Calculated properties

compound  space group  case  theory  remark  calculated band gap E_g [eV]  observed
Y2ScInN4  #12  uniaxially strained by +2.4% along [001], zero transverse strain  r²SCAN0  -  2.90  -
Cd2AsBr  -  sheet, +1.6% uniaxial strain in its plane, at right angles to a shortest lattice vector  r2SCAN  doubtful: so small a gap may close between the k-points  0.09  -
VMoN2  #187  lattice fixed to that of TiMoN2  r2SCAN  -  0.00  -
VW3  #65  under biaxial strain of -0.5% in the (001) plane  PBEsol  -  0.00  -
TaSbO5  #107  -  PBE  -  1.85  -
In5P2As2Sb  #119  -  PBEsol0  -  0.97  -
HfN  F-43m  -  revPBE  -  0.00  HfN (Fm-3m): band gap = 0 eV (a metal, no gap)
HfSiO4  #119  -  LDA  -  4.01  HfSiO4 (amorphous): band gap = 6.0 eV